We ran GW (G0W0@PBE) on SiC2 in P-3m1 and found that its computed lowest direct bandgap is 2.981 eV.
We ran PET-MAD-S 1.6 (machine-learned potential) on Al3YIn4N8 in Cm and found that its K0 is 155 GPa.
When V3GeS4O in P-6m2 is calculated with SCAN, the net spin moment is 0.98 μ_B/atom.
When YScN2 in P4/mmm is calculated with PBE, the crystallographic density Dx is 5.075 g/cm3, the mean NN distance is 2.361 angstrom, the cell parameter a is 3.349 angstrom, the unit-cell parameter c is 4.722 angstrom and the ⟨d⟩ from the Y site to its 6 NNs is 2.366 angstrom.
We ran SCAN on L11 CoPt in R-3m and found that its net spin moment is 1.07 μ_B/atom. In experiments on CoPt (L1_0, P4/mmm), the saturation moment per atom is 0.95 μB (sample only partially ordered, neutron diffraction).
We ran rigid-ion Morse (force field) on Zr2SrBaO6 in R3m (remark: doubtful) and found that its shear modulus (VRH average) is 102.7 GPa, its Young's modulus (Voigt–Reuss–Hill average) is 259.0 GPa, its elastic constant C11 is 387.7 GPa, its elastic constant C12 is 77.63 GPa, its elastic constant C44 is 77.44 GPa and its Poisson's ratio (Hill) is 0.262.
When Sn2HfGeO8 in Pmmm (ε_biax = -1.6% in the (100) plane) is calculated with PBE, the computed lowest direct bandgap is 1.225 eV.
When Mo2Cu in Fm-3m is calculated with PBE, the mean atomic volume is 16.3 Å³/atom.